Computed values

formula  symmetry  system  functional  remark  lattice thermal conductivity at 300 K with defect scattering from the mass difference only [W/m·K]  lattice thermal conductivity at 300 K with defect scattering from force-constant changes only [W/m·K]
4H-SiC  P63mc  Au on Si's site, 4H polytype, hexagonal (h) Si site, neutral, 3 unpaired electrons, 1e20 defects/cm³, averaged over directions  r²SCAN + T-matrix and Boltzmann transport  this method missed its lab check; leaves out scattering by the defect's spin or reorientation  137  258